formula, symmetry, functional, density of states at the Fermi energy including spin-orbit interaction [per eV per atom]
orthorhombic Tb2Ir3Ge5, #72, r²SCAN, 0.33
hexagonal BiZr4N2S, #187, r²SCAN, 0.46
orthorhombic MnPd14Pt, #38, r²SCAN, 1.22
monoclinic LiNiUSe3, #11, r²SCAN, 0.45